Simulation summary

Nb2VC2 (C2/m)
functional: r2SCAN
surface energy of the easiest face's lowest-energy termination at the highest allowed carbon chemical potential: 2.07 J/m^2
Φ for the most stable face and termination at the C-rich extreme: 3.90 eV